Simulation summary

zinc(II) oxide, N-for-O substitution adjacent to a N-for-O substitution
functional: PBE0
remark: the host may rearrange around N_O–N_O(+3)
transition level above valence band (+3/+2): 1.17 eV

PtTeSe₄ (space group C2/m), Nb-for-Te substitution
functional: hybrid DFT (HSE06)
remark: further charges may be stable
transition level above valence band (+1/-1): 0.35 eV
transition level below conduction band (+1/-1): 0.07 eV

CuYSe₂ (space group C2/m), Se vacancy, atomic position 4i: 0.38, 0, 0.71
functional: hybrid DFT (HSE06)
remark: further charges may be stable
transition level above valence band (+2/0): 0.81 eV
transition level below conduction band (+2/0): 1.16 eV

α-trisilicon tetranitride, Ta interstitial
functional: r²SCAN with HSE06 band edges
remark: further charges may be stable
transition level above valence band (+4/+3): 0.01 eV
transition level below conduction band (+4/+3): 6.13 eV
transition level above valence band (+3/+2): 2.16 eV
transition level below conduction band (+3/+2): 3.97 eV
transition level above valence band (+2/+1): 2.77 eV
transition level below conduction band (+2/+1): 3.37 eV

Ge₃TeSe₂ (space group P3m1), H interstitial
functional: r²SCAN+rVV10 with HSE06 band edges
transition level above valence band (+1/-1): 0.38 eV
transition level below conduction band (+1/-1): 0.31 eV

Be₃ZnTe₄ (space group P4̄3m), Be vacancy
functional: r²SCAN with HSE06 band edges
transition level above valence band (0/-1): 0.42 eV
transition level below conduction band (0/-1): 2.29 eV
transition level above valence band (-1/-2): 0.82 eV
transition level below conduction band (-1/-2): 1.89 eV

ZnMgTe₂ (space group I4̄2d), Zn vacancy
functional: r²SCAN+rVV10 with HSE06 band edges
remark: further charges may be stable
transition level above valence band (-1/-2): 1.14 eV
transition level below conduction band (-1/-2): 1.65 eV

SmSr₂SbO₆ (space group P2₁/c), N-for-O substitution, reduced coordinates (0.27, 0.69, 0.04), position 4e
functional: hybrid DFT (HSE06)
remark: further charges may be stable; 4f levels left out
transition level above valence band (+3/+2): 0.40 eV
transition level below conduction band (+3/+2): 5.23 eV
transition level above valence band (+2/0): 1.55 eV
transition level below conduction band (+2/0): 4.08 eV
transition level above valence band (0/-1): 2.40 eV
transition level below conduction band (0/-1): 3.22 eV